Simulation summary

Compound; Space group; Functional; Result
rhombohedral Na4RhPu3S8; #166; DFT (r2SCAN); ab-plane hole mass 41 m_0
triclinic C30H24CoN4O14; #2; r²SCAN+rVV10; hole effective mass m_h* at 6° to the [011] axis 34 m_0
monoclinic LiHfF5; #15; DFT (r2SCAN); "effective mass of holes at 16° to the bc-plane normal 9.1 m_0; hole effective mass along [010] 14 m_0; m_h* (16° from c) 29 m_0"
trigonal BaMoAsO6; #149; r²SCAN+U; "ab-plane hole mass 3.0 m_0; hole effective mass along [001] 20 m_0"
Rb2SnSb2Se6; P-3; r²SCAN+rVV10; "ab-plane hole mass 0.84 m_0; hole effective mass along [001] 9.0 m_0"
monoclinic Al2Se2IBr; #8; r²SCAN+rVV10; "hole effective mass along [010] 0.30 m_0; hole effective mass along [001] 4.9 m_0"
monoclinic RbK2Np3S8; #8; r²SCAN+rVV10; "hole effective mass m_h* at 7° from [100] 4.3 m_0; hole effective mass along [010] 5.9 m_0; m_h at 7° to the (001) plane normal 19 m_0"
triclinic CaNiP2O7; #2; r²SCAN+U; "m_h at 49° to the (001) plane normal 6.9 m_0; m_h* (27° from b) 30 m_0"
Cs2UCl6; P-3m1; r²SCAN+U; "ab-plane hole mass 13 m_0; hole effective mass along [001] 20 m_0"
monoclinic C10H10CdCl2N2S2; #15; r²SCAN+rVV10; "m_h* (8° from c) 2.8 m_0; effective mass of holes at 8° to the bc-plane normal 6.3 m_0"
Cs2Li2SiSe4; P-1; r²SCAN+rVV10; "hole effective mass m_h* at 26° to the [110] axis 1.1 m_0; m_h* (18° from c) 2.2 m_0; effective mass of holes at 29° to the bc-plane normal 6.0 m_0"
Cs6SrCl8; R-3; r²SCAN+rVV10; "ab-plane hole mass 9.8 m_0; hole effective mass along [001] 33 m_0"
tetragonal LiBaHf2F11; #87; DFT (r2SCAN); "ab-plane hole mass 15 m_0; hole effective mass along [001] 5.5 m_0"
monoclinic Ca5CdO6; #12; DFT (r2SCAN); "hole effective mass m_h* at 3° to the [10−1] axis 1.8 m_0; hole effective mass m_h* at 3° to the [101] axis 4.4 m_0; hole effective mass along [010] 4.8 m_0"
Na5Hf2F13; C2/m; DFT (r2SCAN); hole effective mass along [010] 2.2 m_0
Ca2PbSe3; Immm; r²SCAN+rVV10; "hole effective mass along [010] 0.15 m_0; hole effective mass along [001] 1.6 m_0; effective hole mass parallel to a 5.1 m_0"
monoclinic KSrFeBr5; #15; r²SCAN+U+rVV10; "hole effective mass along [010] 16 m_0; m_h* (5° from c) 18 m_0"
C9H18CoN3OS2; P-1; r²SCAN+rVV10; "hole effective mass m_h* at 20° to the [101] axis 20 m_0; effective mass of holes at 9° to the ac-plane normal 34 m_0"
BaIrV2O8; P-3; DFT (r2SCAN); ab-plane hole mass 3.3 m_0
triclinic Zn2V2O7; #2; DFT (r2SCAN); "hole effective mass m_h* at 14° from [100] 1.9 m_0; hole effective mass along [010] 4.0 m_0; m_h at 2° to the (001) plane normal 48 m_0"
monoclinic ScSbO4; #14; DFT (r2SCAN); "hole effective mass along [010] 1.8 m_0; hole effective mass m_h* at 7° to the [10−1] axis 1.9 m_0; hole effective mass m_h* at 7° to the [101] axis 2.1 m_0"
rhombohedral TlIn4I5; #166; r²SCAN+rVV10; "ab-plane hole mass 0.29 m_0; hole effective mass along [001] 0.31 m_0"
trigonal AcNiOsO6; #149; r²SCAN+U; "ab-plane hole mass 4.3 m_0; hole effective mass along [001] 13 m_0"
trigonal Tl2PuBr6; #162; r²SCAN+rVV10; "ab-plane hole mass 0.64 m_0; hole effective mass along [001] 2.0 m_0"